Computed values

crystal & symmetry & theory & mean separation ⟨d⟩ between lanthanum and its 8 closest neighbors [Å] & mean separation ⟨d⟩ between bismuth and its 8 closest neighbors [Å] \\
\hline
BaLaBiCl$_8$ & C2 & PBEsol & 2.865 & 2.834 \\